Calculated properties

1. Mo₂WS₄TeSe, atomically thin sheet: PET-OMat-S (machine-learned potential) energy of mixing from WMo2S4Se2 and WMo2S4Te2 as such sheets 5.397 meV/atom